Cu6Sn5 (C2/c) | PET-OMat-S (machine-learned potential) | heat of formation: -0.04 eV per atom [lab value: formation enthalpy -77.4 kJ/mol (η', 298 K)]
Sc2SbSe (Pmmn) | r2SCAN+D3(BJ)-ATM | heat of formation: -1.50 eV per atom
Ru<sub>3</sub>VNbSi<sub>2</sub> (R3m) | DFT (PBEsol) | heat of formation: -0.56 eV per atom
Pd5PbP (P4/mmm) | r2SCAN meta-GGA | heat of formation: -0.44 eV per atom
Al<sub>2</sub>Cd<sub>2</sub>SiGeO<sub>8</sub>F<sub>2</sub> (C2) | r2SCAN meta-GGA | heat of formation: -2.61 eV per atom
BaAgN (C2/c) | r2SCAN meta-GGA (remark: doubtful) | heat of formation: -0.30 eV per atom
In2B2N3As (R3m) | PET-OMAD-S (machine-learned potential) | heat of formation: 0.03 eV per atom
Cu<sub>3</sub>AgSe<sub>2</sub> (C2/m) | MACE-MPA-0 (machine-learned potential) | heat of formation: -0.06 eV per atom
Ag<sub>3</sub>PO<sub>4</sub> (silver phosphate) (Pnma) | MACE-MPA-0 (machine-learned potential) | heat of formation: -1.20 eV per atom [lab value: Ag3PO4 (P-43n): formation enthalpy -988.31 kJ/mol]
Au<sub>2</sub>PdTa<sub>3</sub> (P4/mmm) | MACE-MPA-0 (machine-learned potential) | heat of formation: -0.11 eV per atom
Ga3Al2P4Sb (R3m) | DFT (PBEsol) | heat of formation: -0.36 eV per atom
SnSc<sub>5</sub>Se<sub>4</sub> (I4/m) | TPSS (remark: doubtful: it includes the strain energy of another functional's geometry) | heat of formation: -1.49 eV per atom
CuNiLa<sub>2</sub>Ge<sub>4</sub> (Amm2) | SevenNet-0 (machine-learned potential) | heat of formation: -0.74 eV per atom
Al<sub>6</sub>CuRh<sub>2</sub>Pt<sub>3</sub> (Cmmm) | r2SCAN meta-GGA | heat of formation: -0.95 eV per atom
PdTi<sub>2</sub>Sb<sub>3</sub> (P-4m2) | PET-OMat-S (machine-learned potential) | heat of formation: -0.40 eV per atom
CuRbCs<sub>4</sub>O<sub>2</sub>Se (P4/mmm) | HSE06 hybrid DFT | heat of formation: -1.07 eV per atom
BaSrSn2Se4 (P2/m) | PET-MAD-S 1.6 (machine-learned potential) | heat of formation: -1.35 eV per atom
PdPtFe<sub>4</sub> (F-43m) | MACE-MPA-0 (machine-learned potential) | heat of formation: -0.04 eV per atom
WHfS4 (Cmm2) | HSE06+D3(BJ) (remark: doubtful: it includes the strain energy of another functional's geometry) | heat of formation: -1.15 eV per atom
MoSSe (P3m1) | r2SCAN+D3(BJ) | heat of formation: -0.89 eV per atom
C2 Pd1 U2 (I4/mmm, tetragonal) | DFT-LDA | heat of formation: -0.07 eV per atom
Rb5CuBiAs (R3m) | HSE06 hybrid DFT | heat of formation: -0.34 eV per atom
C12Br8N4S2 (C2/m) | r2SCAN+D3(BJ) | heat of formation: 0.35 eV per atom
SnSr<sub>2</sub>Cl<sub>8</sub> (C2/m) | DFT (PBEsol) | heat of formation: -1.81 eV per atom
Ru2PdNi3GeSi2 (Ama2) | SOGGA (remark: doubtful: it includes the strain energy of another functional's geometry) | heat of formation: -0.54 eV per atom
CdGeTeO<sub>6</sub> (P-31m) | PBEsol+D3(BJ) (remark: doubtful: it includes the strain energy of another functional's geometry) | heat of formation: -1.23 eV per atom
TaPtSe4 (P2/m) | DFT (PBEsol) (remark: doubtful: it includes the strain energy of another functional's geometry) | heat of formation: -0.47 eV per atom
Ba<sub>5</sub>As<sub>2</sub>OSe (P4/mmm) | WC (remark: doubtful: it includes the strain energy of another functional's geometry) | heat of formation: -1.58 eV per atom
MgBaO<sub>2</sub> (P4/nmm) | DFT-LDA (remark: doubtful: it includes the strain energy of another functional's geometry) | heat of formation: -2.92 eV per atom
CuAlS2 (R3m) | HSE06 hybrid DFT (remark: doubtful: it includes the strain energy of another functional's geometry) | heat of formation: -0.84 eV per atom
C<sub>8</sub>H<sub>4</sub>P<sub>2</sub> (P2<sub>1</sub>/c) | rVV10 (remark: doubtful: it relaxed to a cell whose proportions differ from the given one's by over 8%) | heat of formation: 0.22 eV per atom
Ni2Cu7 (P-31m) | HSE06 hybrid DFT | heat of formation: 0.06 eV per atom